Within DFT-PBEsol, tetragonal CaFePdGe2 [I-4m2] (remark: not the ground state) is found to have a formation energy of -0.52 eV/atom. Within MACE-MPA-0 (machine-learned potential), tetragonal Sc5Fe4Pd [P4/mmm] (remark: doubtful: it relaxed to a cell whose proportions differ from the given one's by over 8%) is found to have a bulk modulus of 109 GPa.